Formula  Space group  Method  Result  expt.
Li2LuIr  F-43m  r2SCAN  enthalpy of formation -0.35 eV atom⁻¹  -
rhombohedral GaF₃  R3̄c  HSE06  computed VBM–CBM gap 7.75 eV  band gap = 9.8 eV